{"formula": "Si hopping along Si³⁺-O-Ge(for Si⁴⁺) at a Si(110)/SiO2 interface, model A (across 1: Si-O-Si 125°) at -0.1% strain", "xc": "HSE06 (CP2K, on a learned potential's structure)", "formation energy relative to the atom in crystalline Si [eV]": 3.34, "energy change in the hop [eV]": -1.29}
{"formula": "Al hopping along Si¹⁺-Si³⁺-O at a rough Si(001)/SiO2 interface (entry 16: Si-Si 2.34 Å, Si-O-Si 138°) at +1.5% strain with charge +2", "xc": "PET-MAD (a learned potential)", "energy change in the hop [eV]": -0.656, "migration barrier [eV]": 0.408}
{"formula": "O/Al(1 ML)/Re(0001)", "xc": "the mean of r2SCAN and BEEF-vdW", "O adsorption energy at 1/4 ML [eV]": -4.58, "O adsorption energy from 1/4 to 1/2 ML [eV]": -4.27, "O adsorption energy from 1/2 to 1 ML [eV]": -4.75, "change in work function at 1/4 ML [eV]": 0.46, "upright O vibration at 1/4 ML [cm⁻¹]": 473, "energy of swapping the top two layers under oxygen [eV/atom]": 1.1}
{"formula": "a (10-13) grain boundary in Ru with O in hole 1 and O in hole 2 and O for its tight atom", "xc": "LDA (CP2K, unrelaxed, minimal basis)", "specific resistance [fΩ m²]": 0.6123}
{"formula": "Si migration along the Si⁰-Si³⁺-O path at the Si(001)/SiO2 interface (model A, entry 2, Si-Si bond length 2.33 Å, Si-O-Si bond angle 124°)", "xc": "PET-MAD (a learned potential)", "formation energy relative to the atom in crystalline Si [eV]": 3.60, "migration barrier [eV]": 1.20}
{"formula": "Sn replacing Si in atomic layer 2 of the interface between amorphous Ti0.50(Si,Ge)0.50 and Si0.5Ge0.5 (site 1, coordinated to 3 Ge and 1 Si, wide sample 1)", "xc": "r²SCAN", "volume added by the dopant [Å³]": 6.61, "energy left once the dopant is taken out [eV]": 0.0011, "volume change left once the dopant is taken out, in size [Å³]": 0.10}
{"formula": "oxygen adsorbed on Pt(111) after dosing 30 L O2 at 700 K", "xc": "kinetic Monte Carlo on the mean of r2SCAN and BEEF-vdW", "remark": "a saddle wasn't confirmed", "oxygen coverage [ML]": 0.005}
{"formula": "P_Ge at the a-Ti0.50(Si,Ge)0.50/Si0.5Ge0.5 contact (plane 5, site 3, 2 Ge + 2 Si neighbours, sample 22)", "xc": "r²SCAN", "volume added by the dopant [Å³]": -1.38, "energy left once the dopant is taken out [eV]": 0.00044, "volume change left once the dopant is taken out, in size [Å³]": 0.21}
{"formula": "(10-14) ruthenium grain boundary with the atom at its small-volume site removed", "xc": "r²SCAN", "segregation energy per defect [eV]": -2.17, "boundary energy [J/m²]": 2.19, "excess volume [Å]": 0.288, "specific resistance [fΩ m²]": 0.6218}
{"formula": "(11-22) grain boundary in ruthenium with sulfur occupying interstice 1 and replacing the host atom at the spacious site", "xc": "PET-MAD (a learned potential)", "segregation energy per defect [eV]": -0.759, "boundary energy [J/m²]": -0.49, "excess volume [Å]": 1.06}
{"formula": "oxidative addition of the H3C–SnH3 bond to SiHCl", "xc": "HSE06 (Psi4)", "insertion barrier [kJ/mol]": 33.68, "reaction energy [kJ/mol]": -235.78, "singlet-triplet gap of the attacker [kJ/mol]": 121.16}
{"formula": "C-doped Ru (10-11) grain boundary (dopant at interstitial position 2, cell enlarged 2-fold)", "xc": "PET-MAD (a learned potential)", "segregation energy per defect [eV]": 0.273, "boundary energy [J/m²]": 0.564, "excess volume [Å]": 0.239}